{"formula": "Zr3TaS8", "sg": "R-3m", "case": "sheet, 1 layer", "xc": "r2SCAN+D3(BJ)", "formation energy [eV/atom]": -1.6}
{"formula": "La2GaSi3", "sg": "Fmmm, No. 69", "case": "lanthanum-site potassium (KLa) (next to 4 Ga and 8 Si), dopant: K, 12.5%", "xc": "r2SCAN meta-GGA", "lattice constant a [Å]": 8.285, "lattice constant b [Å]": 9.029, "lattice constant c [Å]": 14.29, "mean distance from the doped site to its 12 nearest neighbours [Å]": 3.315, "change in volume per atom [%]": 0.785}
{"formula": "Zr2WSi2", "sg": "P4/mbm, No. 127", "xc": "r2SCAN meta-GGA", "lattice constant a [Å]": 6.698, "lattice constant c [Å]": 3.795, "density [g/cm³]": 8.240, "mean distance to the nearest neighbour [Å]": 2.562, "shortest distance between two atoms [Å]": 2.425}
{"formula": "Ba2RhAgN", "sg": "P4/mmm, No. 123", "xc": "mBEEF", "calculated band gap [eV]": 0.0}
{"formula": "SrPd2Sb", "sg": "Pnma, No. 62", "case": "(010) surface, 10.6 Å slab", "xc": "PET-MAD-S 1.6 (machine-learned potential)", "surface energy [J/m2]": 1.1}
{"formula": "FeCo2PtNi4", "sg": "P4mm, No. 99", "case": "neutral nickel-on-cobalt antisite (NiCo), relative to the pure elements, supercell of 32 atoms", "xc": "PET-OMat-S (machine-learned potential)", "formation energy [eV]": 0.0}
{"formula": "CsCl-type TiCo", "case": "titanium-site silver (AgTi), dopant: Ag, 25%", "xc": "WC", "density of states within about 0.4 eV of the Fermi level [states/eV per atom]": 0.789, "net spin moment of the cell [μB]": 0.000, "largest spin moment on one atom [μB]": 0.000}
{"formula": "LaNi2Al3", "sg": "P6/mmm, No. 191", "case": "lanthanum-site strontium (SrLa), 1-in-9 replacement", "xc": "r2SCAN+SOC", "substitution energy [eV]": 1.3}
{"formula": "TaFeSi", "sg": "Pnma, No. 62", "case": "(100) surface, 12.2 Å slab", "xc": "r2SCAN meta-GGA", "remark": "doubtful", "mean distance to the nearest neighbour [Å]": 2.409, "distance between the film's outermost nuclei [Å]": 12.20, "shortest distance between two atoms [Å]": 2.284}
{"formula": "TaNb2WP4", "sg": "Pmm2, No. 25", "case": "niobium-site titanium (TiNb) (site 2 of 2), 1-in-8 replacement", "xc": "HSE06 hybrid DFT", "substitution energy [eV]": -0.3}
{"formula": "C15 ZrCo2", "sg": "Fd-3m, No. 227", "case": "zirconium-site hafnium (HfZr), 1-in-8 replacement", "xc": "HSE06 hybrid DFT", "remark": "doubtful: it includes the strain energy of another functional's geometry", "substitution energy [eV]": -0.1}
{"formula": "anorpiment (As2S3)", "case": "sulfur-site antimony (SbS) (site 5 of 6), 1-in-24 replacement", "xc": "r2SCAN+D3(BJ)-ATM", "remark": "doubtful: it includes the strain energy of another functional's geometry", "substitution energy [eV]": 1.5}
{"formula": "InAlPAs", "sg": "R3m, No. 160", "case": "indium-site tin (SnIn) (next to 4 As), dopant: Sn, 12.5%", "xc": "r2SCAN meta-GGA", "lattice constant a [Å]": 4.091, "lattice constant c [Å]": 40.39, "mean distance from the doped site to its 4 nearest neighbours [Å]": 2.637, "change in volume per atom [%]": 0.546}
{"formula": "MnAl", "sg": "P4/mmm, No. 123", "case": "manganese-site bismuth (BiMn), dopant: Bi, 25%", "xc": "GGA-PBEsol", "lattice constant a [Å]": 2.810, "lattice constant c [Å]": 3.903, "mean distance from the doped site to its 12 nearest neighbours [Å]": 2.793, "change in volume per atom [%]": 20.95}
{"formula": "NiCr2O4", "sg": "I41/amd", "case": "In substituting for Ni, 1 in 4", "xc": "GGA-PBEsol", "remark": "doubtful: the cells may be in different spin or electronic states, so their differences needn't come from the stated change", "lattice constant a [Å]": 5.928, "lattice constant c [Å]": 8.213, "mean distance from the doped site to its 4 nearest neighbours [Å]": 2.050, "change in volume per atom [%]": 4.272}
{"formula": "SnSSe", "sg": "C2/c", "case": "sheet, 2 layers", "xc": "HISS", "electron affinity [eV]": 5.1}
{"formula": "IrNi2Pd3", "sg": "Amm2", "xc": "GGA-PBEsol", "calculated band gap [eV]": 0.0}
{"formula": "Ba2LaAg6", "sg": "P6/mmm, No. 191", "xc": "HSE06 hybrid DFT", "remark": "doubtful: it includes the strain energy of another functional's geometry", "formation energy [eV/atom]": -0.2}
{"formula": "rutile SnO2", "sg": "P42/mnm", "xc": "GGA-PBEsol", "formation energy [eV/atom]": -1.8, "experiment": "formation enthalpy = -577.63 kJ/mol (tetragonal, 298 K)"}
{"formula": "Ta2NiAl3", "sg": "R-3m, No. 166", "case": "nickel-site silver (AgNi), 1-in-4 replacement", "xc": "r2SCAN meta-GGA", "lattice constant a [Å]": 5.104, "lattice constant c [Å]": 11.89, "mean distance from the doped site to its 6 nearest neighbours [Å]": 2.556, "change in volume per atom [%]": 2.044}
{"formula": "MgCdZnO3", "sg": "P2/m, No. 10", "case": "neutral magnesium-on-zinc antisite (MgZn) (site 1 of 2), 24-atom host supercell", "xc": "B1WC", "calculated widest gap near the Fermi level [eV]": 1.986, "calculated gap between filled and empty levels [eV]": 1.986}
{"formula": "La2Pt3GaSi4", "sg": "P-4m2, No. 115", "case": "neutral silicon-site vacancy (VSi) (site 1 of 3), 30-atom host supercell", "xc": "r2SCAN meta-GGA", "density of states within about 0.4 eV of the Fermi level [states/eV per atom]": 0.364}
{"formula": "thortveitite-type Y2Si2O7", "case": "silicon-site iron (FeSi), 1-in-6 replacement", "xc": "r2SCAN meta-GGA", "net spin moment of the cell [μB]": 4, "largest spin moment on one atom [μB]": 3.053}
{"formula": "FePt4Pd4", "sg": "I4/mmm, No. 139", "xc": "GGA-PBEsol", "formation energy [eV/atom]": -0.1}
{"formula": "CaV3O8", "sg": "C2/m, No. 12", "case": "(110) surface, 14.0 Å slab", "xc": "HSE06 hybrid DFT", "magnetic moment [μB/atom]": 0.1}
{"formula": "4H-PbI2", "sg": "P63mc", "case": "sheet, 3 layers", "xc": "PBEsol+D3", "electron affinity [eV]": 3.7}
{"formula": "MoSSe", "sg": "Pnnm, No. 58", "case": "2D sheet, 3-layer slab", "xc": "HISS+SOC", "electron affinity [eV]": 4.0}
{"formula": "ordered Mg0.5Cd0.5I2", "sg": "R-3m, No. 166", "case": "cadmium-site aluminum (AlCd), 1-in-4 replacement", "xc": "DSH", "calculated widest gap near the Fermi level [eV]": 2.046}
{"formula": "CsLiCdTe2", "sg": "I-4m2, No. 119", "xc": "PET-OMat-S (machine-learned potential)", "elastic constant C44 [GPa]": 7.74, "Poisson's ratio (Hill average)": 0.265, "longitudinal speed of sound in a polycrystal [km/s]": 2.458, "transverse speed of sound in a polycrystal [km/s]": 1.391, "elastic Debye temperature [K]": 140.4}
{"formula": "Cs2AgPbBrCl5", "sg": "I4", "xc": "r2SCAN meta-GGA", "density of states within about 0.4 eV of the Fermi level [states/eV per atom]": 0.151, "shear modulus (Hill average) [GPa]": 11.55, "Young's modulus (Hill average) [GPa]": 30.68, "highest zone-centre vibration of the computed cell [cm⁻¹]": 231.1, "energy of mixing from Cs2AgPbCl6 and Cs2AgPbBr6 in the I4/m structure [meV/atom]": 3.037, "Poisson's ratio (Hill average)": 0.328}
{"formula": "HfSnS2Se2", "sg": "P3m1, No. 156", "case": "selenium-site chlorine (ClSe) (site 2 of 4), 1-in-16 replacement", "xc": "r2SCAN+D3(BJ)", "lattice constant a [Å]": 3.723, "mean distance from the doped site to its 3 nearest neighbours [Å]": 2.753, "change in volume per atom [%]": -0.053}
{"formula": "Sc2CrH6", "sg": "Fm-3m, No. 225", "case": "(111) surface, 11.2 Å slab", "xc": "HSE06 hybrid DFT", "electron affinity [eV]": 1.9}